First-principles data

Formula & Space group & System & Functional & Remark & Result \\
\hline
HfZrO4 & Pc & Ti on Hf's site next to interstitial H, polar orthorhombic phase, Hf and Zr in alternate (001) planes, charge +1, atom: Hf with 7 O at 2.02 to 2.29 Å, 2.7 Å from the defect & r2SCAN ΔSCF & such values missed their lab check, which had only other elements; the frozen core may make Hf's shifts 10 to 20% too large & core-level Hf 4f binding-energy shift (relative to the perfect crystal) 0.21 eV; initial-state part of the Hf 4f shift (relative to the perfect crystal) 0.20 eV; final-state (screening) part of the Hf 4f shift (relative to the perfect crystal) 0.01 eV \\
baddeleyite-type hafnium(IV) oxide & - & O self-interstitial next to a Nb substitutional on Hf (O$_\text{i}$–Nb$_\text{Hf}$), charge -1, atom: Hf with 8 O at 2.04 to 2.36 Å, 2.2 Å from the defect & HSE06 ΔSCF on r2SCAN geometries & such values missed their lab check, which had only other elements; the frozen core may make Hf's shifts 10 to 20% too large & core-level Hf 4f binding-energy shift (relative to the perfect crystal) -0.28 eV \\